Simulation summary

Compound & Symmetry & Method & Formation energy [eV/atom] \\
\hline
Li$_{2}$SnBi & P4/mmm & DFT-PBEsol & -0.38 \\